DFT results

[ωB97M-V//ωB97X-D3(BJ)] gas-phase dissociation ZnEt(iBu)⁺ → Zn(iBu)⁺ + C2H5 (remark: not checked against measurements): E_diss at 0 K = 1.51 eV
[RPBE//rev-vdW-DF2] the reaction AlF3* → AlF2* + F* on Mo(321) (remark: this method puts whole depositions too far uphill): energy change of the surface reaction, each species adsorbed on its own = -0.23 eV